Simulation summary

1. TiPt2Se4Te2 (C2/m, #12): PET-OMat-S (machine-learned potential) (remark: doubtful: it relaxed to a cell whose proportions differ from the given one's by over 8%) lowest zone-centre optic mode frequency (negative when imaginary) -105.0 1/cm
2. PtNi3Ge2Si2 (Pm, #6): PET-OMat-S (machine-learned potential) lowest zone-centre optic mode frequency (negative when imaginary) 93.21 1/cm